DFT results

1. monoclinic P21/c Hf0.5Zr0.5O2 with 6.25% cation-site Sm doping and 1.56% of O sites vacant for charge compensation, cell and ions relaxed to zero stress, single Hf15Zr15Sm2O63 SQS cell: r2SCAN (remark: not checked against measurements) pseudocubic short-axis length 5.178 Å, second-longest pseudocubic lattice parameter 5.215 Å, maximum pseudocubic lattice parameter 5.350 Å